{"compound": "bixbyite In2O3", "space_group": "Ia-3, #206", "system": "Ag substituting for In, charge +1, spin 1/2, on the In site with 6 O at a mean 2.18 Å, about Ci symmetry, nucleus: In with 6 O at 2.12 to 2.26 Å, 3.37 Å from the atom with the most spin, mean of 2 alike", "method": "PBEsol on HSE06 geometries", "remark": "the isotropic part lacks core polarization", "isotropic ¹¹⁵In hyperfine coupling a [MHz]": -42.6, "axial ¹¹⁵In hyperfine coupling b (A∥ = a + 2b) [MHz]": 0.83}
{"compound": "zinc blende InP", "space_group": "F-43m, #216", "system": "P-on-In antisite, charge +1, spin 1/2, about C3v symmetry, nucleus: In with 4 P at 2.55 to 2.57 Å, 2.57 Å from the atom with the most spin, mean of 3 alike", "method": "DD-PBE0 on HSE06 geometries", "remark": "its structure isn't quite that of the measured centre; rough, as it's sensitive to the k-mesh; the isotropic part lacks core polarization", "isotropic ¹¹⁵In hyperfine coupling a [MHz]": 5.88, "axial ¹¹⁵In hyperfine coupling b (A∥ = a + 2b) [MHz]": 5.08}